Calculated properties

r²SCAN predicts that an unsupported (110) film with a thickness of 0.75 nm, made of CoSi2 (cobalt disilicide) (Fm-3m) (4 atomic layers, with 5 F atoms/nm² adsorbed in an ordered layer on the top face) has a relaxed interlayer spacing (layers 1 and 2 from the top) of 1.780 Å, a relaxed interlayer spacing (layers 2 and 3 from the top) of 1.891 Å and a relaxed interlayer spacing (layers 3 and 4 from the top) of 1.826 Å.
r²SCAN predicts that a free-standing 1.24 nm thick (010) film of TiSi2 (Fddd) (with a the shortest axis and c the longest, 18 atomic layers, both faces Si-terminated and cut 0.72 Å above the next Ti layer) has a relaxed interlayer spacing (layers 1 and 2 from the top) of 0.596 Å, a relaxed interlayer spacing (layers 2 and 3 from the top) of 0.665 Å and a relaxed interlayer spacing (layers 3 and 4 from the top) of 0.479 Å.